First-principles data

- Mg4IrAg3 (P4/mmm): r²SCAN mean Bader charge (Mg) 1.57 e, mean Bader charge (Ir) -2.13 e, mean Bader charge (Ag) -1.39 e
- Ca2SiO4 (C2): r²SCAN mean Bader charge (Ca) 1.61 e, mean Bader charge (Si) 3.30 e, mean Bader charge (O) -1.63 e